First-principles data

compound	symmetry	theory	states at the Fermi level [per eV per atom]
Mn4AuGaC2	P-6m2	r2SCAN	0.14